Computed values

CoNi2B3 (space group C2/m); DFT (LDA); density of states within about 0.4 eV of the Fermi level: 0.391 states/eV per atom
(010) BaN2 surface (space group #15), thickness t = 8.7 Å; PET-OMAD-S (machine-learned potential); surface energy: 0.57 J/m²
(010) double perovskite LiLa2TaO6 surface, thickness t = 5.8 Å; DFT (PBEsol); surface energy: 1.08 J/m²
4H-SiC (space group #186), neutral vacant C site (VC) (site 2 of 2), 32-atom host supercell, Si-rich regime; DFT (PBE); defect formation energy: 3.46 eV
(11-20) ordered Hg0.5Zn0.5Se surface (space group #156), thickness t = 4.1 Å; DFT (PBEsol); ionization potential: 5.80 eV
MoReS4 (space group Pm); rev-vdW-DF2; calculated band gap: 0.00 eV
Sb3GaSe4Te2 (space group Cm), sheet, 1 layer; DFT (LDA); cleavage energy: 0.28 J/m²
Mn3Zn2Al (space group P4/mmm); DFT (PBE) (remark: without LO-TO splitting); top optical phonon: 306 cm⁻¹